## electron-impact cracking of CrOF₂ gas to CrF₂⁺ + O + 2e⁻
r²SCAN-D4//ωB97X-D3(BJ) results
remark: not checked against measurements
reaction threshold energy from thermochemistry at 0 K: 15.03 eV